Simulation summary

| crystal | case | method | remark | standard Gibbs energy change at 25 °C [kJ/mol] |
|---|---|---|---|---|
| aqueous conversion of [Hf(H2NSO3)(OH)3(H2O)2] (distorted octahedral, singlet, ligand bound by 1 sulfuryl O) to [Hf(H2NSO3)(OH)3(H2O)3] (pentagonal bipyramidal, singlet, ligand bound by 1 sulfuryl O) | balanced by liquid water; ligand, in any protonation state: sulfamate | PBE0-D3(BJ)/SMD//B3LYP-D4 with no outer waters | not checked against measurements | 34.8 |
| aqueous conversion of [YF2(H2O)6]⁺ (dodecahedral, singlet) to [YF2(H2O)7]⁺ (capped square antiprismatic, singlet) | atom balance closed with H2O(liq) | ωB97M-V/SMD//B3LYP-D4 with no outer waters | not checked against measurements | 19.4 |